Simulation summary

- Al1 Ge1 O3 [P-31m, No. 162], at a pressure of 2.5 GPa: HSE06 theoretical E_g^dir 5.255 eV
- N2 O1 Ti2 [C2/m, No. 12]: HSE06 atomic volume 10.8 Å³ per atom